Calculated properties

With HISS, we obtain for H_i in amorphous InGaZnO4 with a low mass density of 5.24 g/cm³ (structure 6, 168 atoms per cell, EF = EC, μ = ½E(H2)) (remark: a learned potential made the glass; the activation energy is too high, to judge by measurements) a ΔEf(min) + ΔEm(long-range) for charge state +1 of 0.92 eV.